Compound & Space group & Case & Functional & Remark & Result \\
\hline
O$_5$Sr$_2$V$_2$ & Pmmm & - & HSE06 & - & largest atomic spin magnetic moment 1.455 μ_B \\
Au$_3$NaS$_2$Se$_2$Zr & Cmm2 & - & r²SCAN & doubtful: two programs disagree under PBEsol & a 8.481 Å \\
Cs$_4$CuKO$_2$S & P4/mmm & - & HSE06 & - & average electron effective mass 0.52 m₀ \\
HgCN2 & P21/c & at 2 GPa & r2SCAN+rVV10 & - & maximum first-shell bond length around mercury 2.118 Å; change in cell volume -4.303 % \\
CoFe$_2$Mo & P4/mmm & - & MACE-MPA-0 (machine-learned potential) & - & C44 130.6 GPa; polycrystalline Poisson's ratio ν (Hill average) 0.301; longitudinal wave speed c$_L$ in a polycrystal 5.218 km s⁻¹; polycrystalline transverse sound velocity 2.784 km s⁻¹; θ$_D$ from the mean sound velocity 408.0 K \\
Cs$_2$F$_5$Pt & P4/mmm & - & PET-MAD-S 1.6 (machine-learned potential) & - & B$_0$ 23 GPa \\
CRuZr$_6$ & P$\bar{1}$ & - & PBEsol & - & average volume per atom 19 Å^3/atom \\
AgCuF$_2$Pb$_2$S$_2$ & P$\bar{4}$m2 & - & rSCAN & - & hole effective mass (harmonic mean over directions) 0.941 m₀ \\